reaction Pt(CH3)2(CO)2(g) + 7/2 O2(g) → Pt(s) + 2 CO2(g) + 2 CO(g) + 3 H2O(g) by ωB97M(2) with measured sublimation enthalpies (remark: the same calculation in ωB97M-V missed its lab check) => change in enthalpy on reaction, ΔH, at 298 K -15.08 eV
hydroxylated (101) surface of α-cristobalite SiO2, 4.9 OH nm⁻², all single silanols, reaction O-V(NMe2)3* → O-VH(NMe2)2* + MeN=CH2 (β-hydride elimination; following O-H* + V(NMe2)4 → O-V(NMe2)3* + HNMe2; the grafted V is bonded to one O of the surface), 1.63 nm² cell by transition-state theory on RPBE//r2SCAN+rVV10 (remark: not checked against measurements; the products lie above the transition state; the reference surface isn't in its lowest form) => log k (base 10, s⁻¹) relative to the beginning of the reaction pathway, T = 100 °C -19.0, log k (base 10, s⁻¹) relative to the beginning of the reaction pathway, T = 200 °C -12.3, log k (base 10, s⁻¹) relative to the beginning of the reaction pathway, T = 300 °C -8.0, log k (base 10, s⁻¹) relative to the beginning of the reaction pathway, T = 400 °C -4.9
4H-SiC (P63mc), O on C's site next to Sc on Si's site, 4H polytype, charge 0, spin 1/2, on the hexagonal site of C and the quasi-cubic site of Si, about C1 symmetry, nucleus: Si with 4 C at 1.87 to 1.89 Å, 2.92 Å from the atom with the most spin by DD-PBE0 on HSE06 geometries => spin density integrated over the atom's Voronoi cell 0.030 electrons
SiH3CH3* → CH3* + SiH3* on Si-terminated TaSi2(10-12) with 7.9 CH3O nm⁻² preadsorbed, 1.53 nm² cell by RPBE//rev-vdW-DF2 (remark: the layer has a lower arrangement that the search missed; the barrier may be too high, as the path starts above the reactants' lowest state; the surface itself rearranges; counts from the reactant's rearranged layer; the top may be too high, as its layer is in a higher form than the reactant's; the search may have missed a lower arrangement of the layer; may include a further rebuilding of the surface) => E_TS − E(gas-phase reactant) 5.21 eV
reaction vtms* → Si(CH3)2(CHCH2)* + CH3* on Al/Cu-terminated η2-CuAl(001) (axes b < c < a), vtms: vinyltrimethylsilane, SiC5H12 by harmonic transition-state theory on RPBE//rev-vdW-DF2 => log10(k_f/s⁻¹) at 200 °C -5.9, log10(k_f/s⁻¹) at 300 °C -2.7, log10(k_f/s⁻¹) at 400 °C -0.4, log10(k_rev/s⁻¹) at 300 °C, per site at unit coverages -3.1, log10 of the fraction of gas-phase collisions with the surface that lead to reaction at 300 °C -15.2
aqueous reaction of water with the AlN model cluster AlCl2(H2O)-NH2 that breaks the Al–N bond, 3 further explicit waters, in pure water, hydrolysis by ωB97M-V/SMD//B3LYP-D4 (remark: this method missed its lab check; the change with temperature is unreliable; the metal has fewer neighbors than in many solids, so may react far more easily than its film; the metal may hold too few waters; ωB97M-V's barriers on metals are below measured ones) => Δ‡G at 80 °C (greatest increase from the reactants or any preceding local minimum) 39.4 kJ mol⁻¹, log10(k_Eyring/s⁻¹) per bond at 80 °C in pure water 7.0, Δ‡G at 160 °C (greatest increase from the reactants or any preceding local minimum) 50.6 kJ mol⁻¹, log10(k_Eyring/s⁻¹) per bond at 160 °C in pure water 6.8
Ga at the hcp Ru Σ7 (21-30)[0001] symmetric tilt GB, most stable site, one solute atom per 0.61 nm² by r2SCAN meta-GGA => minimum Ga-Ru distance from the solute 2.39 Å, Bader charge of solute Ga 0.39 e, volume of the Voronoi polyhedron around the Ga solute 13.9 Å3
SiH2CH3 adsorbed on Si-terminated Mo3Si(110) precovered with 7.4 Br per nm², 1.35 nm² cell by rev-vdW-DF2 => d(Si_ads–Mo_surf), shortest 2.49 Å, d_min(Si_ads-Si_surf) 2.60 Å, d(H_ads–Mo_surf), shortest 1.77 Å, C-H bond length of the adsorbed species 1.10 Å, C-Si bond length of the adsorbed species 1.86 Å, Si-H bond length of the adsorbed species 1.74 Å
amorphous-phase Ga2O3, Ga atom (bonded to 4 O; 3.33 Å from the defect) at an O vacancy holding two H (charge 0; as two H on metals; the missing O was bonded to 3 Ga; nearest metals Ga at 1.8 Å, Ga at 1.9 Å, Ga at 2.0 Å, Ga at 2.8 Å and Ga at 3.2 Å) by r2SCAN meta-GGA (remark: not checked against measurements; a learned potential made the glass; with the core hole its sign may differ) => ΔE_B(Ga 1s, initial state) with respect to the pristine-film Ga average -0.28 eV, initial-state ΔBE(Ga 1s) vs. the same atom without the defect -0.02 eV
gaseous ZnFBr, name: bromofluorozinc by binary-encounter-Bethe (BEB) theory on G0W0 levels//ωB97X-D3(BJ) (remark: not checked against measurements) => peak position of the electron-impact ionization cross section 84 eV
diamond cubic Si, Rh at an interstitial site, charge +1, spin 1, about Td symmetry, nucleus: Si with 4 Si at 2.33 to 2.40 Å and 1 Rh at 2.48 Å, 2.48 Å from the atom with the most spin, mean of 4 alike by HSE06 hybrid DFT (remark: the isotropic part lacks core polarization) => Si-29 contact hyperfine constant -9.03 MHz, silicon-29 dipolar hyperfine coupling constant (A∥ − A_iso)/2 4.00 MHz
Ru30Al45N25 in amorphous form, melt-quenched, atoms at rest by PBEsol + Kubo-Greenwood (remark: the same calculation in r2SCAN missed its lab check on glasses; the true value may be far higher, owing to localization; its elements have begun to separate, so it may depend on the cell's size; not fully relaxed; a learned potential made the glass) => residual resistivity ρ_0 421 μΩ cm
surface-chlorinated monoclinic HfO2(-111) (Cl coverage: 9.2 atoms/nm²), reaction Hf(NH2)3* + Cl* + NH3(g) → Hf(NH2)4* + HCl(g) at a top Hf atom (originally bonded to 4 O and 3 Cl), 1.31 nm² cell by RPBE//r2SCAN+rVV10 (remark: not checked against measurements; includes the strain of a crowded layer; may include a rearrangement of the surface) => ligand uptake energy (negative = exothermic) 0.63 eV
amorphous InGaO_x (In/Ga = 1/2), In atom (with a share of the trapped electrons; neighbours O at 2.19, 2.20, 2.23, 2.27 and 2.29 Å; nearest metal In at 2.83 Å; 2.08 Å from the defect) at an O vacancy holding one H (charge -1; as H on metal; the missing O was bonded to 2 In and 2 Ga; nearest metals In at 1.8 Å, Ga at 2.0 Å, In at 2.1 Å, Ga at 2.5 Å and Ga at 3.7 Å) by HSE06 on r2SCAN geometries (remark: such values missed their lab check, which had only other elements; a learned potential made the glass; metals trap two of the electrons, and in HSE06 such forms are almost never as stable as charge +1) => ¹¹⁵In C_Q -205 MHz, quadrupole asymmetry parameter η 0.76
gaseous V(iPr)Cl3, name: trichloro(isopropyl)vanadium by binary-encounter-Bethe (BEB) theory on G0W0 levels//ωB97X-D3(BJ) (remark: not checked against measurements) => σ_max (total electron-impact ionization) 22.5 Å², peak position of the electron-impact ionization cross section 72 eV
amorphous In-Ga-Zn-O (In:Ga:Zn = 1:4:1), Ga atom (bonded to 6 O; 3.73 Å from the defect) at an O vacancy (charge 0; the missing O was bonded to 1 In, 2 Ga and 1 Zn; nearest metals Ga at 1.5 Å, Zn at 1.8 Å, In at 2.3 Å, Ga at 2.8 Å and Zn at 3.1 Å) by r2SCAN meta-GGA (remark: such values missed their lab check; a learned potential made the glass) => nuclear quadrupole coupling constant C_Q of ⁷¹Ga 22.9 MHz, quadrupole asymmetry parameter η 0.32